A surface Ni atom (bonded to 4 Si, and to S of the adsorbate; 0.2 Å above the adsorbate-free surface's top heavy atom) beside reacted SF6 (split into F3S (on Ni) and 3 × F (on Si)) on bare NiSi (010) substrate (Pnma axes, b < a, c) (coverage 0.89 per nm²) was studied in r²SCAN ΔSCF on r²SCAN+rVV10 geometries (remark: its lab check passed, but had no case like this; the thin slab distorts; the surface is metastable, as it has a lower form; other products may be lower), where its core-level Ni 2p3/2 binding-energy shift (relative to the substrate's own line) equals 0.41 eV, its initial-state part of the Ni 2p3/2 shift (relative to the substrate's own line) equals 0.38 eV and its final-state (screening) part of the Ni 2p3/2 shift (relative to the substrate's own line) equals 0.03 eV.